Computed values

[r2SCAN meta-GGA] Zr2Ga in I4/mcm, (211) surface: surface energy γ = 1.79 J m⁻²
[the DFT code (rVV10)] [Ni(tetrazine)Pt(CN)₄] under +0.4% strain: Eb(SO₂) = 73.0 kJ/mol, Eb(CO₂) = 41.7 kJ/mol, pore-limiting diameter (PLD) = 3.9 Å, porosity = 53.1 %